Cr1 Pd5 Te1 in P4/mmm, no. 123 (under an applied pressure of 4 GPa) was studied in PBEsol, where its magnetic moment equals 0.00 μB/atom. Within PBEsol, Ca1 Fe1 O6 Os1 in P-31m, no. 162 (keeping the BaOsFeO6 lattice) (remark: doubtful) is found to have a magnetic moment of 0.28 μB/atom. Cr1 Se4 Zr1 in P2/m, no. 10 was studied in vdW-DF-C09, where its magnetic moment equals 0.38 μB/atom. Fe1 Ga2 Ti2 in P4/mbm, no. 127 ((001) in-plane biaxial strain of +3%) was studied in r²SCAN, where its magnetic moment equals 0.26 μB/atom. Cs2MoI3Br3 in P-3m1 (+2% biaxial strain in the (0001) plane, other dimensions held) was studied in PBEsol, where its magnetic moment equals 0.22 μB/atom. Mn6 Pb1 Te7 in R3m, no. 160 was studied in r²SCAN, where its magnetic moment equals 2.14 μB/atom. Within r²SCAN, Mn3 N1 Pt1 in P-4m2, no. 115 is found to have a magnetic moment of 0.00 μB/atom. Within PBEsol, Mn1 Pd2 Pt1 in P4/mmm, no. 123 is found to have a magnetic moment of 1.04 μB/atom. Within optPBE-vdW, Co3 Ga1 Mn2 in Cmmm, no. 65 is found to have a magnetic moment of 1.34 μB/atom. Within PBEsol, TaMnIrNi in Pmmm (on the lattice of VMnIrNi) is found to have a magnetic moment of 0.28 μB/atom. Eu1 F1 Sb1 Zn1 in P4/nmm, no. 129 ([001]–[100] shear strain: +1.5%) was studied in PBEsol, where its magnetic moment equals 1.73 μB/atom. Fe7Co2Al3 in C2/m was studied in r²SCAN, where its magnetic moment equals 1.57 μB/atom. RhCo4Ga5 in P4/mmm was studied in HSE06, where its magnetic moment equals 0.35 μB/atom. C12H36Cl12O6S6Tc3 in P-1, no. 2 (under an applied pressure of 3 GPa) was studied in rVV10, where its magnetic moment equals 0.12 μB/atom. Within r2SCAN+rVV10, CrO in P42/mmc (remark: not the ground state) is found to have a magnetic moment of 1.70 μB/atom. Fe1 Na3 O4 in I4/mmm, no. 139 was studied in LDA (remark: not the ground state), where its magnetic moment equals 0.57 μB/atom. Within LDA, As1 Fe2 Ni9 in P4/mmm, no. 123 is found to have a magnetic moment of 0.83 μB/atom. Fe1 O6 Pb2 Zn1 in R3, no. 146 was studied in r²SCAN, where its magnetic moment equals 0.41 μB/atom. Within MVS, NiAs-type CrS in P63/mmc (on the lattice of NbS) is found to have a magnetic moment of 1.97 μB/atom. Within HSEsol, Al1 Er1 H6 in R-3m, no. 166 is found to have a magnetic moment of 0.38 μB/atom. Cl1 Pr1 Se1 in P4/nmm, no. 129 was studied in TASK, where its magnetic moment equals 0.67 μB/atom. Within PBEsol, Al4 Pt2 Ti1 in R-3m, no. 166 ((11-20) in-plane biaxial strain of +0.75%) is found to have a magnetic moment of 0.10 μB/atom. Within PBEsol, cubic perovskite TlNiF3 ((110) in-plane biaxial strain of +2%) is found to have a magnetic moment of 0.00 μB/atom. Measurements on unstrained TlNiF3 (6H, P63/mmc) find a saturation moment per atom of 0.084 μB (77 K). Ga1 Ni1 O3 in P63/mmc, no. 194 (keeping the MnGaO3 lattice) was studied in HSE06, where its magnetic moment equals 0.20 μB/atom. Co2 Pd1 Pt1 in P4/mmm, no. 123 (-1% uniaxial deformation along [001]) was studied in r²SCAN, where its magnetic moment equals 1.21 μB/atom. Ba1 Co1 F6 in R-3m, no. 166 was studied in TASK, where its magnetic moment equals 0.62 μB/atom. Fe1 Hf2 In1 in P4/mmm, no. 123 was studied in AM05, where its magnetic moment equals 0.17 μB/atom. Within r2SCAN-L, MgCu2ZnO4 in C2 (remark: doubtful) is found to have a magnetic moment of 0.15 μB/atom. Ca2 Cu3 O6 Ru1 in C2/m, no. 12 was studied in PBEsol, where its magnetic moment equals 0.22 μB/atom. Au1 Eu2 Sb3 Zn2 in P63/mmc, no. 194 (under an applied pressure of 0.5 GPa) was studied in BEEF-vdW, where its magnetic moment equals 1.75 μB/atom. Ge1 Se3 Ti1 in R-3, no. 148 (under an applied pressure of 3 GPa) was studied in r2SCAN+D3(BJ), where its magnetic moment equals 0.07 μB/atom. S1 Se1 V1 in Pm, no. 6 (opposite spins on successive (010) layers) was studied in v2-sregTM, where its magnetic moment equals 0.00 μB/atom.